Calculated properties

DFT-r2SCAN gives CaBeAsF (P4/nmm) a mean lattice thermal conductivity with one isotope of each element at 300 K by the Boltzmann equation in r2SCAN of 9.95 W/(m K) and a share of the heat-carrying phonons' scattering that is by four-phonon collisions at 300 K by the Boltzmann equation in r2SCAN of 8 %.